Calculated properties

HSE gives KLiS [P6₃/mmc, no. 194] a calculated largest energy gap near the Fermi level of 3.828 eV and a calculated energy gap between occupied and unoccupied states of 3.828 eV.

GGA-PBEsol predicts that a (001) slab of NaCl-type PuSb (15.4 Å slab) has a mean nearest-neighbor separation of 3.052 Å, a z_max − z_min of the slab's atomic positions of 12.51 Å and a shortest nearest-neighbor distance of 3.019 Å.

r²SCAN gives a Sb dopant on a Te site (Sb(Te)) in ordered MgSe₀.₅Te₀.₅ [P4/mmm, no. 123] (on 1 of 8 sublattice sites) a lattice parameter along the a axis of 4.059 Å, a cell length c of 5.717 Å, a mean dopant-site bond length (CN = 6) of 2.840 Å and a relative change in volume per atom of 0.049 %.

SevenNet-0 (machine-learned potential) gives the (001) surface of Pd4Au [Immm] (20.8 Å film) a specific surface energy of 1.54 J/m2.

LDA predicts that a neutral Ti-on-Al antisite defect (Ti(Al)) in ordered TiPtCuIn₀.₅Al₀.₅ [P-4m2, no. 115] (32 atoms per supercell, pure elements as reference) (remark: doubtful: it includes the strain energy of another functional's geometry) has a ΔE_f of 0.91 eV.

HSE03 predicts that a sheet of InSbSe [Cm, no. 8] (layer number N = 1) has a calculated minimum vertical band gap of 2.144 eV.

HSE gives a Si dopant on a Ga site (Si(Ga)) in Ba₂Mg₂Ga [P-1, no. 2] (on 1 of 6 sublattice sites) a substitutional energy of 0.10 eV.

vdW-DF-cx gives a (001) slab of Ba₂VO₄ [I4/mmm, no. 139] (13.3 Å slab) (remark: doubtful: it includes the strain energy of another functional's geometry) a specific surface energy of 0.52 J/m2.

r2SCAN+SOC predicts that a neutral Si-on-C antisite defect (Si(C)) (site 2 of 8) in TaSi₇C₈ [Cm, no. 8] (supercell of 32 atoms) has an electronic density of states near the Fermi level (within about 0.4 eV) of 0.098 states/eV per atom.

HSEsol gives the (101) surface of Rb2PoCl6 [I4/m] (6.0 Å film) an ionization potential of 7.48 eV.

SevenNet-l3i5 (machine-learned potential) gives TaNiAl₂ [P4/mmm, no. 123] a polycrystalline shear modulus in the Voigt-Reuss-Hill approximation of 35.15 GPa, a VRH-averaged elastic modulus E of 97.23 GPa, a c11 of 178.4 GPa, a c12 of 139.9 GPa, a c13 of 121.7 GPa and a c33 of 144.9 GPa.

GGA-PBEsol predicts that the (110) surface of Lu2Ge2O7 [C2/m] (10.7 Å film) has a specific surface energy of 0.97 J/m2.

r²SCAN predicts that a vanadium dopant on a Nb site in Z phase (NbCrN) (x_V = 25%) has a lattice parameter along the a axis of 2.975 Å, a cell length c of 7.293 Å, a mean dopant-site bond length (CN = 5) of 2.155 Å and a relative change in volume per atom of -3.064 %.

r²SCAN gives ordered KNi₂Te₁.₅Se₀.₅ [Amm2, no. 38] (remark: doubtful: the cell and its end members may not have kept one structure) a KNi₂Te₂–KNi₂Se₂ mixing energy (I4/mmm endmembers as reference) of 1.463 meV per atom.

LDA predicts that a (100) slab of In₂AlSb₃ [Pmmn, no. 59] (7.5 Å slab) has an E_vac − E_F of 4.32 eV.

GGA-PBEsol predicts that an Ir dopant on a Ta site (Ir(Ta)) in TaTe₄ [C2/c, no. 15] (on 1 of 6 sublattice sites) (remark: doubtful) has a substitutional energy of 2.70 eV.

HSE predicts that a (101) film of Hf5AlPb2 (about 7 Å thick) has a calculated E_g of 0.00 eV.

GGA-PBEsol predicts that a (10-11) slab of LaV₆Sn₆ [P6/mmm, no. 191] (12.7 Å slab) has an E_vac − E_F of 4.44 eV.

r2SCAN+D3(BJ)-ATM predicts that Ra2AsI [R-3m] (remark: doubtful) has a hole effective mass (harmonic mean over directions) of 1.384 m_0.

GGA-PBEsol predicts that Ge₃PO₄F₃ [P1, no. 1] has an E_f of -1.91 eV/atom.

optB88-vdW predicts that the neutral Al self-interstitial (Alᵢ) in ordered Ga₃.₅Al₀.₅N₃P [P3m1, no. 156] (supercell of 48 atoms) has an electronic density of states near the Fermi level (within about 0.4 eV) of 0.071 states/eV per atom.

GGA-PBEsol predicts that a (100) film of SrMgPd (thickness ≈ 8 Å, Ni substituted for the outermost Pd) has an electronic density of states near the Fermi level (within about 0.2 eV) of 0.463 states/eV per atom.

r2SCAN+D4 predicts that a neutral Zn-on-Mg antisite defect (Zn(Mg)) in ordered Mg₀.₂₅Cd₀.₅Zn₀.₂₅S [I-4, no. 82] (32 atoms per supercell, pure elements as reference) (remark: doubtful: it includes the strain energy of another functional's geometry) has a ΔE_f of 1.44 eV.

AM05 predicts that a (0001) film of Fe (thickness ≈ 8 Å, In substituted for the outermost Fe) has an electronic density of states near the Fermi level (within about 0.2 eV) of 0.947 states/eV per atom, a spin polarisation in the vicinity of the Fermi level of 3.88 % and a maximum local spin moment of 0.843 μB.

HSE12 predicts that a (010) slab of Mg₂NiGa₃ [Cmcm, no. 63] (12.7 Å slab) has an electronic density of states near the Fermi level (within about 0.2 eV) of 0.296 states/eV per atom.

MACE-MPA-0 (machine-learned potential) predicts that a neutral Ta-on-Mo antisite defect (Ta(Mo)) in TaMoS₃Se [P-3m1, no. 164] (36 atoms per supercell, pure elements as reference) (remark: doubtful: it includes the strain energy of another functional's geometry) has a ΔE_f of -0.61 eV.

GGA-PBEsol gives an Au dopant on a Cu site (Au(Cu)) in Co₂AgCu [I4/mmm, no. 139] (on 1 of 9 sublattice sites) a substitutional energy of 0.17 eV.

LDA predicts that InRhCu₁₀ [Cm, no. 8] (remark: doubtful: it includes the strain energy of another functional's geometry) has an E_f of 0.03 eV/atom.

r²SCAN gives ordered Hf₀.₅Zr₀.₅TaSe₄ [C2/m, no. 12] (remark: doubtful: it includes the strain energy of another functional's geometry) an E_f of -1.21 eV/atom.

BEEF-vdW predicts that a (110) slab of FeB-type ZrGe (5.1 Å slab) has an electronic density of states near the Fermi level (within about 0.2 eV) of 0.700 states/eV per atom.

r²SCAN gives a neutral Mo vacancy in MgZnMo2N4 [P-3m1] (32-atom cell, from the pure elements) a ΔE_f of 6.76 eV.

HSE predicts that a (010) slab of Pd₂B [Pnnm, no. 58] (5.1 Å slab) has an E_vac − E_F of 4.70 eV.